When chlorine incorporated on the oxygen sublattice in monoclinic ZrO2 (No. 14) (lowest-energy configuration for each charge state) is calculated with HSE06 (remark: not checked against measurements), the change in charged-state formation energy at E_F = VBM, q = +1, hydrostatic ΔV/V = -1.5% is 60 meV, the change in charged-state formation energy at E_F = VBM, q = +1, hydrostatic ΔV/V = +1.5% is -114 meV, the formation enthalpy change of the defect in charge state +1 with -2% equibiaxial strain in the (001) plane, Fermi energy at the valence-band edge is 433 meV, the formation enthalpy change of the defect in charge state +1 with +2% equibiaxial strain in the (001) plane, Fermi energy at the valence-band edge is -411 meV, the formation energy relative to the unstrained crystal at -1% strain under [100] uniaxial stress, charge +1, Fermi energy at the valence band edge is -27 meV and the formation energy relative to the unstrained crystal at +1% strain under [100] uniaxial stress, charge +1, Fermi energy at the valence band edge is 15 meV. We ran HSE06 on an oxygen divacancy in m-HfO2 (lowest-energy configuration for each charge state) (remark: not checked against measurements) and found that its formation energy change ΔE_form of the defect in charge state 0 for a -1.5% hydrostatic change in cell volume is -50 meV, its formation energy change ΔE_form of the defect in charge state 0 for a +1.5% hydrostatic change in cell volume is 32 meV, its change in defect formation energy at -2% biaxial strain in the (001) plane for charge state 0 is -71 meV, its change in defect formation energy at +2% biaxial strain in the (001) plane for charge state 0 is -59 meV, its ΔE_f (q = 0) at -1% strain under uniaxial stress along [100] is -7 meV and its ΔE_f (q = 0) at +1% strain under uniaxial stress along [100] is 0 meV. When a scandium substitutional in hcp Ru (No. 194) is calculated with PBEsol (remark: this method missed its lab check), the ΔE_f at a hydrostatic volume change ΔV/V_0 = -1.5% is 144 meV, the ΔE_f at a hydrostatic volume change ΔV/V_0 = +1.5% is -148 meV, the change in defect formation energy at -2% biaxial strain in the (001) plane is 190 meV, the change in defect formation energy at +2% biaxial strain in the (001) plane is -208 meV, the change in defect formation energy at -1% strain under uniaxial stress along [100] is 33 meV and the change in defect formation energy at +1% strain under uniaxial stress along [100] is -38 meV. When a nitrogen substitutional in cubic C (No. 227) (lowest-energy configuration for each charge state) is calculated with HSE06, the formation energy change ΔE_form of the defect in charge state 0 for a -1.5% hydrostatic change in cell volume is 66 meV, the formation energy change ΔE_form of the defect in charge state 0 for a +1.5% hydrostatic change in cell volume is -66 meV, the strain-induced change in formation energy of the defect in charge state 0, most favourable orientation, (001) biaxial strain of -2% is 137 meV, the strain-induced change in formation energy of the defect in charge state 0, most favourable orientation, (001) biaxial strain of +2% is -174 meV, the ΔE_form (-1% strain, uniaxial stress ∥ [110], q = 0, most stable orientation) is -42 meV and the ΔE_form (+1% strain, uniaxial stress ∥ [110], q = 0, most stable orientation) is -123 meV. We ran HSE06 on N on Si's site next to interstitial H in diamond cubic Si (Fd-3m) (in its lowest form at each charge) and found that its formation energy change ΔE_form of the defect in charge state 0 for a -1.5% hydrostatic change in cell volume is -131 meV, its formation energy change ΔE_form of the defect in charge state 0 for a +1.5% hydrostatic change in cell volume is 124 meV, its strain-induced change in formation energy of the defect in charge state 0, most favourable orientation, (001) biaxial strain of -2% is -251 meV, its strain-induced change in formation energy of the defect in charge state 0, most favourable orientation, (001) biaxial strain of +2% is 182 meV, its ΔE_form (-1% strain, uniaxial stress ∥ [110], q = 0, most stable orientation) is -137 meV and its ΔE_form (+1% strain, uniaxial stress ∥ [110], q = 0, most stable orientation) is -40 meV. When fluorine incorporated on the nitrogen sublattice in wurtzite GaN (lowest-energy configuration for each charge state) is calculated with HSE06 (remark: not checked against measurements), the change in charged-state formation energy at E_F = VBM, q = +2, hydrostatic ΔV/V = -1.5% is 125 meV, the change in charged-state formation energy at E_F = VBM, q = +2, hydrostatic ΔV/V = +1.5% is -125 meV, the formation enthalpy change of the defect in charge state +2 with -2% equibiaxial strain in the (001) plane, Fermi energy at the valence-band edge is 381 meV, the formation enthalpy change of the defect in charge state +2 with +2% equibiaxial strain in the (001) plane, Fermi energy at the valence-band edge is -128 meV, the ΔE_form (-1% strain, uniaxial stress ∥ [100], q = +2, E_F at VBM, most stable orientation) is 139 meV and the ΔE_form (+1% strain, uniaxial stress ∥ [100], q = +2, E_F at VBM, most stable orientation) is 4 meV. We ran HSE06 on boron incorporated on the silicon sublattice adjacent to boron incorporated on the silicon sublattice in 4H-SiC (No. 186) (lowest-energy configuration for each charge state) (remark: the pair may not be bound; not checked against measurements) and found that its change in charged-state formation energy at E_F = VBM, q = -2, hydrostatic ΔV/V = -1.5% is -270 meV, its change in charged-state formation energy at E_F = VBM, q = -2, hydrostatic ΔV/V = +1.5% is 257 meV, its formation enthalpy change of the defect in charge state -2 with -2% equibiaxial strain in the (001) plane, Fermi energy at the valence-band edge is -856 meV, its formation enthalpy change of the defect in charge state -2 with +2% equibiaxial strain in the (001) plane, Fermi energy at the valence-band edge is 402 meV, its ΔE_form (-1% strain, uniaxial stress ∥ [100], q = -2, E_F at VBM, most stable orientation) is -268 meV and its ΔE_form (+1% strain, uniaxial stress ∥ [100], q = -2, E_F at VBM, most stable orientation) is 47 meV. When fluorine incorporated on the oxygen sublattice adjacent to fluorine incorporated on the oxygen sublattice in monoclinic ZrHfO4 (No. 7) (ordered alloy, lowest-energy configuration for each charge state) is calculated with HSE06 (remark: not checked against measurements), the change in charged-state formation energy at E_F = VBM, q = -2, hydrostatic ΔV/V = -1.5% is 114 meV, the change in charged-state formation energy at E_F = VBM, q = -2, hydrostatic ΔV/V = +1.5% is -106 meV, the formation enthalpy change of the defect in charge state -2 with -2% equibiaxial strain in the (001) plane, Fermi energy at the valence-band edge is -104 meV, the formation enthalpy change of the defect in charge state -2 with +2% equibiaxial strain in the (001) plane, Fermi energy at the valence-band edge is 61 meV, the formation energy relative to the unstrained crystal at -1% strain under [100] uniaxial stress, charge -2, Fermi energy at the valence band edge is -86 meV and the formation energy relative to the unstrained crystal at +1% strain under [100] uniaxial stress, charge -2, Fermi energy at the valence band edge is 78 meV. We ran PBEsol on lithium incorporated on the molybdenum sublattice in α-MoSi2 (remark: not checked against measurements) and found that its ΔE_f at a hydrostatic volume change ΔV/V_0 = -1.5% is 15 meV, its ΔE_f at a hydrostatic volume change ΔV/V_0 = +1.5% is -26 meV, its change in defect formation energy at -2% biaxial strain in the (001) plane is -24 meV, its change in defect formation energy at +2% biaxial strain in the (001) plane is -102 meV, its change in defect formation energy at -1% strain under uniaxial stress along [100] is -4 meV and its change in defect formation energy at +1% strain under uniaxial stress along [100] is -19 meV. When an oxygen-site vacancy adjacent to silicon incorporated on the aluminum sublattice in sapphire (Al2O3) (lowest-energy configuration for each charge state) is calculated with HSE06 (remark: the supercell may bias an open shell's anisotropy; not checked against measurements), the change in charged-state formation energy at E_F = VBM, q = -2, hydrostatic ΔV/V = -1.5% is 297 meV, the change in charged-state formation energy at E_F = VBM, q = -2, hydrostatic ΔV/V = +1.5% is -311 meV, the formation enthalpy change of the defect in charge state -2 with -2% equibiaxial strain in the (001) plane, Fermi energy at the valence-band edge is 566 meV, the formation enthalpy change of the defect in charge state -2 with +2% equibiaxial strain in the (001) plane, Fermi energy at the valence-band edge is -1117 meV, the ΔE_form (-1% strain, uniaxial stress ∥ [100], q = -2, E_F at VBM, most stable orientation) is -3 meV and the ΔE_form (+1% strain, uniaxial stress ∥ [100], q = -2, E_F at VBM, most stable orientation) is -266 meV. We ran HSE06 on Cu on Ge's site in diamond-cubic Ge (Fd-3m) (in its lowest form at each charge) and found that its change in charged-state formation energy at E_F = VBM, q = -2, hydrostatic ΔV/V = -1.5% is -9 meV, its change in charged-state formation energy at E_F = VBM, q = -2, hydrostatic ΔV/V = +1.5% is 5 meV, its formation energy relative to the unstrained crystal at -2% biaxial strain in the (001) plane, most stable orientation, defect charge -2, Fermi energy at the valence band edge is -310 meV, its formation energy relative to the unstrained crystal at +2% biaxial strain in the (001) plane, most stable orientation, defect charge -2, Fermi energy at the valence band edge is -483 meV and its ΔE_form (+1% strain, uniaxial stress ∥ [110], q = -2, E_F at VBM, most stable orientation) is -118 meV. When a boron interstitial in low quartz (SiO2) (lowest-energy configuration for each charge state) is calculated with HSE06 (remark: a doubtful state; not checked against measurements), the change in charged-state formation energy at E_F = VBM, q = +3, hydrostatic ΔV/V = -1.5% is -36 meV, the change in charged-state formation energy at E_F = VBM, q = +3, hydrostatic ΔV/V = +1.5% is 53 meV, the formation enthalpy change of the defect in charge state +3 with -2% equibiaxial strain in the (001) plane, Fermi energy at the valence-band edge is -104 meV, the ΔE_form (-1% strain, uniaxial stress ∥ [100], q = +3, E_F at VBM, most stable orientation) is -27 meV and the ΔE_form (+1% strain, uniaxial stress ∥ [100], q = +3, E_F at VBM, most stable orientation) is 64 meV. We ran HSE06 on silicon incorporated on the lanthanum sublattice adjacent to fluorine incorporated on the oxygen sublattice in hexagonal La2O3 (lowest-energy configuration for each charge state) (remark: not checked against measurements) and found that its formation energy change ΔE_form of the defect in charge state 0 for a -1.5% hydrostatic change in cell volume is 41 meV, its formation energy change ΔE_form of the defect in charge state 0 for a +1.5% hydrostatic change in cell volume is -62 meV, its change in defect formation energy at -2% biaxial strain in the (001) plane for charge state 0 is -93 meV, its change in defect formation energy at +2% biaxial strain in the (001) plane for charge state 0 is -97 meV, its ΔE_form (-1% strain, uniaxial stress ∥ [100], q = 0, most stable orientation) is -17 meV and its ΔE_form (+1% strain, uniaxial stress ∥ [100], q = 0, most stable orientation) is -23 meV. When oxygen incorporated on the nitrogen sublattice adjacent to boron incorporated on the aluminum sublattice in wurtzite AlN (lowest-energy configuration for each charge state) is calculated with HSE06 (remark: not checked against measurements), the change in charged-state formation energy at E_F = VBM, q = +1, hydrostatic ΔV/V = -1.5% is -145 meV, the change in charged-state formation energy at E_F = VBM, q = +1, hydrostatic ΔV/V = +1.5% is 139 meV, the formation enthalpy change of the defect in charge state +1 with -2% equibiaxial strain in the (001) plane, Fermi energy at the valence-band edge is -391 meV, the formation enthalpy change of the defect in charge state +1 with +2% equibiaxial strain in the (001) plane, Fermi energy at the valence-band edge is 336 meV, the ΔE_form (-1% strain, uniaxial stress ∥ [100], q = +1, E_F at VBM, most stable orientation) is -145 meV and the ΔE_form (+1% strain, uniaxial stress ∥ [100], q = +1, E_F at VBM, most stable orientation) is 27 meV. We ran PBEsol on phosphorus incorporated on the nickel sublattice in beta-AlNi (remark: not checked against measurements) and found that its ΔE_f at a hydrostatic volume change ΔV/V_0 = -1.5% is 82 meV, its ΔE_f at a hydrostatic volume change ΔV/V_0 = +1.5% is -81 meV, its change in defect formation energy at -2% biaxial strain in the (001) plane is 58 meV, its change in defect formation energy at +2% biaxial strain in the (001) plane is -99 meV, its change in defect formation energy at -1% strain under uniaxial stress along [100] is 9 meV and its change in defect formation energy at +1% strain under uniaxial stress along [100] is -12 meV. We ran HSE06 on S on N's site in β-Si3N4 (P63/m) (in its lowest form at each charge) (remark: not checked against measurements) and found that its change in charged-state formation energy at E_F = VBM, q = +1, hydrostatic ΔV/V = -1.5% is 281 meV, its change in charged-state formation energy at E_F = VBM, q = +1, hydrostatic ΔV/V = +1.5% is -276 meV, its formation enthalpy change of the defect in charge state +1 with -2% equibiaxial strain in the (001) plane, Fermi energy at the valence-band edge is 812 meV, its formation enthalpy change of the defect in charge state +1 with +2% equibiaxial strain in the (001) plane, Fermi energy at the valence-band edge is -814 meV, its ΔE_form (-1% strain, uniaxial stress ∥ [100], q = +1, E_F at VBM, most stable orientation) is 118 meV and its ΔE_form (+1% strain, uniaxial stress ∥ [100], q = +1, E_F at VBM, most stable orientation) is -118 meV. When a hydrogen interstitial adjacent to fluorine incorporated on the oxygen sublattice in cubic Y2O3 (lowest-energy configuration for each charge state) is calculated with HSE06 (remark: the pair may not be bound; not checked against measurements), the change in charged-state formation energy at E_F = VBM, q = +2, hydrostatic ΔV/V = -1.5% is 68 meV, the change in charged-state formation energy at E_F = VBM, q = +2, hydrostatic ΔV/V = +1.5% is -71 meV, the formation energy relative to the unstrained crystal at -2% biaxial strain in the (001) plane, most stable orientation, defect charge +2, Fermi energy at the valence band edge is 75 meV, the formation energy relative to the unstrained crystal at +2% biaxial strain in the (001) plane, most stable orientation, defect charge +2, Fermi energy at the valence band edge is -39 meV, the ΔE_form (-1% strain, uniaxial stress ∥ [110], q = +2, E_F at VBM, most stable orientation) is 1 meV and the ΔE_form (+1% strain, uniaxial stress ∥ [110], q = +2, E_F at VBM, most stable orientation) is -22 meV. We ran HSE06 on technetium incorporated on the magnesium sublattice in rock-salt MgO (lowest-energy configuration for each charge state) (remark: the supercell may bias an open shell's anisotropy; not checked against measurements) and found that its change in charged-state formation energy at E_F = VBM, q = +1, hydrostatic ΔV/V = -1.5% is 47 meV, its change in charged-state formation energy at E_F = VBM, q = +1, hydrostatic ΔV/V = +1.5% is -42 meV, its formation energy relative to the unstrained crystal at -2% biaxial strain in the (001) plane, most stable orientation, defect charge +1, Fermi energy at the valence band edge is 136 meV, its formation energy relative to the unstrained crystal at +2% biaxial strain in the (001) plane, most stable orientation, defect charge +1, Fermi energy at the valence band edge is -69 meV, its ΔE_form (-1% strain, uniaxial stress ∥ [110], q = +1, E_F at VBM, most stable orientation) is 48 meV and its ΔE_form (+1% strain, uniaxial stress ∥ [110], q = +1, E_F at VBM, most stable orientation) is 17 meV. When a molybdenum substitutional in body-centered cubic W is calculated with PBEsol (remark: this method missed its lab check), the ΔE_f at a hydrostatic volume change ΔV/V_0 = -1.5% is -11 meV, the ΔE_f at a hydrostatic volume change ΔV/V_0 = +1.5% is 10 meV, the change in defect formation energy at -2% biaxial strain in the (110) plane is -23 meV, the change in defect formation energy at +2% biaxial strain in the (110) plane is 10 meV, the change in defect formation energy at -1% strain under uniaxial stress along [100] is -3 meV and the change in defect formation energy at +1% strain under uniaxial stress along [100] is 3 meV. We ran HSE06 on an oxygen-site vacancy adjacent to germanium incorporated on the gallium sublattice in monoclinic Ga2O3 (lowest-energy configuration for each charge state) (remark: not checked against measurements) and found that its change in charged-state formation energy at E_F = VBM, q = +1, hydrostatic ΔV/V = -1.5% is -55 meV, its change in charged-state formation energy at E_F = VBM, q = +1, hydrostatic ΔV/V = +1.5% is 45 meV, its formation enthalpy change of the defect in charge state +1 with -2% equibiaxial strain in the (001) plane, Fermi energy at the valence-band edge is -174 meV, its formation enthalpy change of the defect in charge state +1 with +2% equibiaxial strain in the (001) plane, Fermi energy at the valence-band edge is 222 meV, its formation energy relative to the unstrained crystal at -1% strain under [100] uniaxial stress, charge +1, Fermi energy at the valence band edge is 54 meV and its formation energy relative to the unstrained crystal at +1% strain under [100] uniaxial stress, charge +1, Fermi energy at the valence band edge is -59 meV. When Ag on Ti's site in rock-salt TiN (Fm-3m) is calculated with PBEsol (remark: not checked against measurements), the ΔE_f at a hydrostatic volume change ΔV/V_0 = -1.5% is 169 meV, the ΔE_f at a hydrostatic volume change ΔV/V_0 = +1.5% is -165 meV, the change in defect formation energy at -2% biaxial strain in the (001) plane is 350 meV, the change in defect formation energy at +2% biaxial strain in the (001) plane is -362 meV, the change in defect formation energy at -1% strain under uniaxial stress along [100] is 72 meV and the change in defect formation energy at +1% strain under uniaxial stress along [100] is -76 meV. We ran HSE06 on P on Ga's site in zinc-blende GaP (F-43m) (in its lowest form at each charge) (remark: not checked against measurements) and found that its change in charged-state formation energy at E_F = VBM, q = +2, hydrostatic ΔV/V = -1.5% is -18 meV, its change in charged-state formation energy at E_F = VBM, q = +2, hydrostatic ΔV/V = +1.5% is 16 meV, its formation energy relative to the unstrained crystal at -2% biaxial strain in the (001) plane, most stable orientation, defect charge +2, Fermi energy at the valence band edge is 128 meV, its formation energy relative to the unstrained crystal at +2% biaxial strain in the (001) plane, most stable orientation, defect charge +2, Fermi energy at the valence band edge is 292 meV, its ΔE_form (-1% strain, uniaxial stress ∥ [110], q = +2, E_F at VBM, most stable orientation) is 113 meV and its ΔE_form (+1% strain, uniaxial stress ∥ [110], q = +2, E_F at VBM, most stable orientation) is 73 meV. We ran PBEsol on a gallium substitutional in cubic Nb (No. 229) (remark: this method makes the host too soft in shear; this method missed its lab check) and found that its ΔE_f at a hydrostatic volume change ΔV/V_0 = -1.5% is -55 meV, its ΔE_f at a hydrostatic volume change ΔV/V_0 = +1.5% is 50 meV, its change in defect formation energy at -2% biaxial strain in the (110) plane is -46 meV, its change in defect formation energy at +2% biaxial strain in the (110) plane is 40 meV, its change in defect formation energy at -1% strain under uniaxial stress along [100] is -15 meV and its change in defect formation energy at +1% strain under uniaxial stress along [100] is 7 meV. When gold incorporated on the cobalt sublattice in B20 CoSi is calculated with PBEsol (remark: not checked against measurements), the ΔE_f at a hydrostatic volume change ΔV/V_0 = -1.5% is 216 meV, the ΔE_f at a hydrostatic volume change ΔV/V_0 = +1.5% is -206 meV, the change in defect formation energy at -2% biaxial strain in the (001) plane is 361 meV, the change in defect formation energy at +2% biaxial strain in the (001) plane is -324 meV, the change in defect formation energy at -1% strain under uniaxial stress along [100] is 63 meV and the change in defect formation energy at +1% strain under uniaxial stress along [100] is -60 meV. We ran HSE06 on niobium incorporated on the indium sublattice in bixbyite In2O3 (No. 206) (lowest-energy configuration for each charge state) (remark: not checked against measurements) and found that its change in charged-state formation energy at E_F = VBM, q = +2, hydrostatic ΔV/V = -1.5% is -31 meV, its change in charged-state formation energy at E_F = VBM, q = +2, hydrostatic ΔV/V = +1.5% is 30 meV, its formation energy relative to the unstrained crystal at -2% biaxial strain in the (001) plane, most stable orientation, defect charge +2, Fermi energy at the valence band edge is 9 meV, its formation energy relative to the unstrained crystal at +2% biaxial strain in the (001) plane, most stable orientation, defect charge +2, Fermi energy at the valence band edge is 84 meV, its ΔE_form (-1% strain, uniaxial stress ∥ [110], q = +2, E_F at VBM, most stable orientation) is -3 meV and its ΔE_form (+1% strain, uniaxial stress ∥ [110], q = +2, E_F at VBM, most stable orientation) is 4 meV. We ran HSE06 on interstitial H next to interstitial H in CuAu-I ordered InGaAs2 (P-4m2) (an ordered alloy, in its lowest form at each charge) (remark: not checked against measurements) and found that its formation energy change ΔE_form of the defect in charge state 0 for a -1.5% hydrostatic change in cell volume is 36 meV, its formation energy change ΔE_form of the defect in charge state 0 for a +1.5% hydrostatic change in cell volume is -35 meV, its change in defect formation energy at -2% biaxial strain in the (001) plane for charge state 0 is 47 meV, its change in defect formation energy at +2% biaxial strain in the (001) plane for charge state 0 is -41 meV, its change in formation energy at -1% strain under uniaxial stress along [100] of the tetragonal cell, charge state 0 is 11 meV and its change in formation energy at +1% strain under uniaxial stress along [100] of the tetragonal cell, charge state 0 is -11 meV.